r2SCAN gives an In atom (bonded to 4 O; 3.67 Å from the defect) at an O vacancy (charge +2; the missing O was bonded to 1 In and 2 Ga; nearest metals Ga at 1.9 Å, Ga at 2.0 Å, In at 2.4 Å, Ga at 3.3 Å and Ga at 3.5 Å) in amorphous InGaZnO4 of low density (4.75 g/cm³) (remark: not checked against measurements; a learned potential made the glass; without the cell's charged background, about 0.2 eV higher per unit of positive charge; with the core hole its sign may differ) an In 1s binding energy shift without final-state effects, relative to the In average in the defect-free film of 0.72 eV and an In 1s BE shift (initial state only, same atom, defective minus pristine) of 0.30 eV.